DFT results

As<sub>2</sub>Te<sub>3</sub> (C2, No. 5) by rev-vdW-DF2 → formation energy 0.1 eV per atom; vs expt.: As2Te3 (C2/m): formation enthalpy = -9 kcal/mol, or -0.0781 eV/atom (298 K)
BiRaO<sub>2</sub>I (I4<sub>1</sub>/amd, No. 141) by r2SCAN+rVV10 → formation energy -2.0 eV per atom
BiGdSe<sub>3</sub> (R3m, No. 160) by r2SCAN+rVV10 → formation energy -1.2 eV per atom
MgCr3HfN5 (P21/m) by r2SCAN → formation energy -1.2 eV per atom
NiCuZn2 (P4/mmm) by r2SCAN → formation energy -0.2 eV per atom
VMnCs<sub>2</sub>F<sub>6</sub> (P4/mmm, No. 123) by r2SCAN+U → formation energy -3.0 eV per atom
CoRbO<sub>2</sub> (I-42d, No. 122) by r2SCAN+U → formation energy -1.4 eV per atom
CaBe2Si2 (I4/mmm), no spin by r2SCAN → formation energy -0.3 eV per atom